Hf<sub>3</sub>ZrO<sub>8</sub> (Amm2), Nb<sub>Hf</sub> defect (site 1 of 2), site fraction 1/6 by rSCAN => net spin magnetic moment per cell 1 Bohr magnetons, max. atomic spin moment m<sub>s</sub> 0.765 Bohr magnetons
SiO2 (P1), N substituting for O (site 5 of 8), 12.5% N by PBEsol+D3(BJ) => net spin magnetic moment per cell 1 Bohr magnetons, max. atomic spin moment m<sub>s</sub> 0.276 Bohr magnetons
manganese sulfide (MnS) (I-4m2), neutral N<sub>i</sub> defect, 32-atom host supercell by revPBE => net spin magnetic moment per cell 1 Bohr magnetons, max. atomic spin moment m<sub>s</sub> 4.389 Bohr magnetons
TiMoNi<sub>4</sub> (F-43m), neutral Mo<sub>Ti</sub> defect, 24-atom host supercell by DFT (PBEsol) (remark: doubtful) => net spin magnetic moment per cell 2.929 Bohr magnetons
Sc<sub>4</sub>YN<sub>5</sub> (C2/m), neutral V<sub>N</sub> defect (next to 4 Sc and 2 Y), 50-atom host supercell by r2SCAN+D3(BJ) (remark: doubtful) => net spin magnetic moment per cell 0.000 Bohr magnetons, max. atomic spin moment m<sub>s</sub> 0.000 Bohr magnetons
GaAlO3 (R-3), Hg substituting for Ga, 1 in 8 by PBE+U => net spin magnetic moment per cell 1 Bohr magnetons, max. atomic spin moment m<sub>s</sub> 0.182 Bohr magnetons
boron nitride (BN) (P-6m2), neutral V<sub>B</sub> defect (site 2 of 2), 48-atom host supercell by r2SCAN meta-GGA => net spin magnetic moment per cell 3 Bohr magnetons, max. atomic spin moment m<sub>s</sub> 0.446 Bohr magnetons
MoSSe, Bi substituting for Mo (next to 4 S and 2 Se) in a sheet, 8.33% Bi by DFT (PBEsol) => net spin magnetic moment per cell 1 Bohr magnetons, max. atomic spin moment m<sub>s</sub> 0.229 Bohr magnetons
wurtzite aluminum nitride, neutral V<sub>N</sub> defect, 36-atom host supercell by DFT (PBEsol) (remark: doubtful) => net spin magnetic moment per cell 0.999 Bohr magnetons
MgCdHgTe<sub>3</sub> (P3m1), Sb<sub>Te</sub> defect (next to 4 Mg), site fraction 1/24 by r2SCAN meta-GGA (remark: doubtful: the moment doesn't fit the electron count, so bands are partly filled on this k-mesh) => net spin magnetic moment per cell 0.585 Bohr magnetons, max. atomic spin moment m<sub>s</sub> 0.156 Bohr magnetons
LuScSi2O7 (C2), neutral Lu interstitial, 33-atom cell by r2SCAN meta-GGA => net spin magnetic moment per cell 1 Bohr magnetons, max. atomic spin moment m<sub>s</sub> 0.164 Bohr magnetons
Al<sub>3</sub>As<sub>2</sub>Sb (I-4m2), neutral V<sub>Al</sub> defect (next to 4 As), 54-atom host supercell by r2SCAN meta-GGA (remark: doubtful: the moment doesn't fit the electron count, so bands are partly filled on this k-mesh) => net spin magnetic moment per cell 1.25 Bohr magnetons, max. atomic spin moment m<sub>s</sub> 0.120 Bohr magnetons
SnSi<sub>7</sub> (P-43m), neutral V<sub>Sn</sub> defect, 64-atom host supercell by DFT-LDA (remark: doubtful) => net spin magnetic moment per cell 0.496 Bohr magnetons, max. atomic spin moment m<sub>s</sub> 0.070 Bohr magnetons
cubic rubidium hexaiodoplatinate, neutral I<sub>i</sub> defect, 36-atom host supercell by HSE06 hybrid DFT => net spin magnetic moment per cell 1.001 Bohr magnetons, max. atomic spin moment m<sub>s</sub> 0.694 Bohr magnetons
InAl<sub>5</sub>P<sub>6</sub> (P3m1), neutral V<sub>P</sub> defect (site 2 of 6), 48-atom host supercell by PBE+D3(BJ) (remark: doubtful: the moment doesn't fit the electron count, so bands are partly filled on this k-mesh) => net spin magnetic moment per cell 0.556 Bohr magnetons, max. atomic spin moment m<sub>s</sub> 0.098 Bohr magnetons
In<sub>2</sub>Al<sub>3</sub>As<sub>5</sub> (Cm), neutral V<sub>As</sub> defect (site 1 of 5), 30-atom host supercell by DFT (PBEsol) (remark: doubtful) => net spin magnetic moment per cell 0.334 Bohr magnetons, max. atomic spin moment m<sub>s</sub> 0.023 Bohr magnetons